trigonal BaCa2Bi2 in P-3m1; GW (G₀W₀@r2SCAN); calculated least direct gap: 2.05 eV; quasiparticle weight at valence top: 0.76; quasiparticle weight at conduction bottom: 0.77; calculated band gap with spin-orbit coupling: 1.64 eV; calculated least direct gap with spin-orbit coupling: 1.71 eV
tetragonal Zr2ON2 in I4/mmm; HSE06; calculated least direct gap: 3.05 eV; calculated band gap with spin-orbit coupling: 2.69 eV
Ba3MnRu2O9 in P-3m1; HSE06; calculated least direct gap: 1.94 eV
orthorhombic KAlB14 in Imma; HSE06; calculated least direct gap: 3.09 eV; calculated band gap with spin-orbit coupling: 2.77 eV
monoclinic RbV2Br6 in C2/m; HSE06; calculated least direct gap: 1.14 eV
BaYAgS3 in Cmcm; HSE06; calculated least direct gap: 2.82 eV; calculated band gap with spin-orbit coupling: 2.54 eV
TlHgRuCl6 in C2; HSE06; calculated least direct gap: 1.64 eV
hexagonal Eu(SH)I in P63mc; HSE06; calculated least direct gap: 2.95 eV; calculated band gap with spin-orbit coupling: 2.61 eV
triclinic Li3Fe2HP4O14 in P-1; r2SCAN+U; calculated least direct gap: 3.65 eV
monoclinic LiSr2TcN4 in P21/m; HSE06; calculated least direct gap: 2.33 eV; calculated band gap with spin-orbit coupling: 2.33 eV
orthorhombic CsRhF5 in Imma; r2SCAN; calculated least direct gap: 0.86 eV
monoclinic K2(PF6)F2 in C2/m; HSE06; calculated least direct gap: 4.38 eV
K3Y2TiS6 in C2/m; r2SCAN; calculated least direct gap: 0.64 eV
monoclinic La2YScSe6 in P21/c; HSE06; calculated least direct gap: 2.49 eV; calculated band gap with spin-orbit coupling: 2.40 eV
cubic Fr2RbMoF6 in Fm-3m; HSE06; calculated least direct gap: 3.76 eV
cubic Tl2BiNpO6 in Fm-3m; HSE06; calculated least direct gap: 1.96 eV; calculated band gap with spin-orbit coupling: 1.48 eV; calculated least direct gap with spin-orbit coupling: 1.57 eV